Simulation summary

bixbyite In2O3, Ir on the In site, Wyckoff 8a site with 6 O neighbours, mean distance 2.18 Å, chemical potentials set to the elemental phases
functional: r2SCAN with HSE06 band edges
remark: a lower state may be missing; not checked against measurements
formation energy with Fermi level in mid gap: 2.01 eV
most stable charge with Fermi level in mid gap: 2 e

cubic ZnSe, Sb on the Se site, atoms exchanged with reservoirs of the pure elements
functional: HSE06
remark: not checked against measurements
formation energy with Fermi level in mid gap: 2.81 eV
most stable charge with Fermi level in mid gap: -1 e
formation energy with Fermi level at valence band top (charge +1): 2.56 eV
formation energy with Fermi level at valence band top (charge 0): 3.03 eV
formation energy with Fermi level at valence band top (charge -1): 4.01 eV

ferroelectric LiTaO3, P on the O site, atoms exchanged with reservoirs of the pure elements
functional: HSE06
remark: an unsure finite-size correction; not checked against measurements
formation energy with Fermi level in mid gap: 2.45 eV
most stable charge with Fermi level in mid gap: 7 e
formation energy with Fermi level at valence band top (charge +7): -16.76 eV

B-Nb2O5, C interstitial, atoms exchanged with reservoirs of the pure elements
functional: rev-vdW-DF2 with HSE06 band edges
remark: a lower state may be missing; not checked against measurements
formation energy with Fermi level in mid gap: -1.24 eV
most stable charge with Fermi level in mid gap: 4 e

ZnTe [F-43m], Mg on the Zn site, atoms exchanged with reservoirs of the pure elements
functional: r2SCAN+rVV10 with HSE06 band edges
remark: not checked against measurements
formation energy with Fermi level in mid gap: -0.83 eV
most stable charge with Fermi level in mid gap: 0.00 e

rutile SnO2 [P4_2/mnm], F interstitial, atoms exchanged with reservoirs of the pure elements
functional: HSE06
remark: a lower state may be missing; the guest may have taken a host atom's site; not checked against measurements
formation energy with Fermi level in mid gap: 0.67 eV
most stable charge with Fermi level in mid gap: 1 e
formation energy with Fermi level at valence band top (charge +1): -0.76 eV

α-GeTe [R3m], Cu interstitial, atoms exchanged with reservoirs of the pure elements
functional: rev-vdW-DF2 with HSE06 band edges
remark: a lower state may be missing; not checked against measurements
formation energy with Fermi level in mid gap: 1.09 eV
most stable charge with Fermi level in mid gap: 1 e

4H-SiC [P63mc], Ag on Si's site, on the 2b site with 4 C neighbours at a mean 1.89 Å, with the pure elements as reservoirs
functional: rev-vdW-DF2 with HSE06 band edges
remark: not converged with the cell's size; not checked against measurements
formation energy with Fermi level in mid gap: 6.62 eV
most stable charge with Fermi level in mid gap: -1 e

α-Si3N4 [P31c], Ti interstitial, atoms exchanged with reservoirs of the pure elements
functional: rev-vdW-DF2 with HSE06 band edges
remark: a lower state may be missing; not checked against measurements
formation energy with Fermi level in mid gap: 2.50 eV
most stable charge with Fermi level in mid gap: 2 e

wurtzite ZnO, Nb on the Zn site, atoms exchanged with reservoirs of the pure elements
functional: r2SCAN with HSE06 band edges
remark: an unsure finite-size correction; not checked against measurements
formation energy with Fermi level in mid gap: -3.38 eV
most stable charge with Fermi level in mid gap: 3 e

zincblende InSb, Cu interstitial, atoms exchanged with reservoirs of the pure elements
functional: rev-vdW-DF2 with HSE06 band edges
remark: an unsure finite-size correction; a lower state may be missing; not checked against measurements
formation energy with Fermi level in mid gap: 0.93 eV
most stable charge with Fermi level in mid gap: 1 e

Ta3N5 [Cmcm], Br on the N site, site 8f (3 Ta, ⟨d⟩ = 2.01 Å), chemical potentials of the pure elements
functional: r2SCAN with HSE06 band edges
remark: not converged with the cell's size; not checked against measurements
formation energy with Fermi level in mid gap: 1.17 eV
most stable charge with Fermi level in mid gap: 2 e

sapphire (Al2O3), Bi on the Al site, atoms exchanged with reservoirs of the pure elements
functional: r2SCAN with HSE06 band edges
remark: not checked against measurements
formation energy with Fermi level in mid gap: 9.11 eV
most stable charge with Fermi level in mid gap: 0.00 e

monoclinic ZrO2 [P2_1/c], B on the O site, Wyckoff position 4e, coordinated by 3 Zr and 1 O at 2.21 Å on average, Δμi = 0 for all elements (elemental references)
functional: rev-vdW-DF2 with HSE06 band edges
remark: an unsure finite-size correction; not checked against measurements
formation energy with Fermi level in mid gap: 4.22 eV
most stable charge with Fermi level in mid gap: 5 e

GeSi3 [P-4m2], Al on the Ge site, ordered compound, μi set to the pure elements
functional: r2SCAN with HSE06 band edges
remark: not checked against measurements
formation energy with Fermi level in mid gap: 0.73 eV
most stable charge with Fermi level in mid gap: -1 e

rhombohedral YOF [R-3m], B on the F site, atoms exchanged with reservoirs of the pure elements
functional: rev-vdW-DF2 with HSE06 band edges
remark: an unsure finite-size correction; not checked against measurements
formation energy with Fermi level in mid gap: 7.16 eV
most stable charge with Fermi level in mid gap: 4 e

tausonite (SrTiO3), Zn on the Sr site, atoms exchanged with reservoirs of the pure elements
functional: r2SCAN with HSE06 band edges
remark: not checked against measurements
formation energy with Fermi level in mid gap: 5.36 eV
most stable charge with Fermi level in mid gap: 0.00 e

B-Ta2O5 [C2/c], Cd on Ta's site, in the growth that favours it most, with chemical potentials relative to the elements of -2.02 eV for Cd and -8.07 eV for Ta
functional: r2SCAN with HSE06 band edges
remark: not checked against measurements
formation energy with Fermi level in mid gap: 2.73 eV

Al7BN8 [Cm], Ta on Al's site, an ordered alloy, on the 4b site with 4 N neighbours at a mean 1.90 Å, with the pure elements as reservoirs
functional: rev-vdW-DF2 with HSE06 band edges
remark: not checked against measurements
formation energy with Fermi level in mid gap: 2.18 eV
most stable charge with Fermi level in mid gap: 2 e

wurtzite InN [P6_3mc], Zn on the In site, atoms exchanged with reservoirs of the pure elements
functional: r2SCAN with HSE06 band edges
remark: an unsure finite-size correction; not checked against measurements
formation energy with Fermi level in mid gap: 1.90 eV
most stable charge with Fermi level in mid gap: -1 e

GaAl7N8 [Cm], interstitial Zn, an ordered alloy, with the pure elements as reservoirs
functional: HSE06
remark: a lower state may be missing; not checked against measurements
formation energy with Fermi level in mid gap: 5.81 eV
most stable charge with Fermi level in mid gap: 2 e
formation energy with Fermi level at valence band top (charge +2): 0.58 eV
formation energy with Fermi level at valence band top (charge 0): 8.19 eV
formation energy with Fermi level at valence band top (charge -2): 18.37 eV

WO3 [P2_1/c], Mo on the W site, atoms exchanged with reservoirs of the pure elements
functional: HSE06
remark: a hybrid suits this metal reservoir poorly; not checked against measurements
formation energy with Fermi level in mid gap: 1.08 eV
most stable charge with Fermi level in mid gap: 0.00 e
formation energy with Fermi level at valence band top (charge +2): -0.38 eV
formation energy with Fermi level at valence band top (charge 0): 1.08 eV

Si2ON2 [Cmc21], Mn on Si's site, with the pure elements as reservoirs
functional: r2SCAN with HSE06 band edges
remark: not checked against measurements
formation energy with Fermi level in mid gap: 3.52 eV
most stable charge with Fermi level in mid gap: -1 e

HfZrO4 [P-1], Cr on the Zr site, ordered compound, μi set to the pure elements
functional: r2SCAN with HSE06 band edges
remark: not checked against measurements
formation energy with Fermi level in mid gap: 5.28 eV
most stable charge with Fermi level in mid gap: -1 e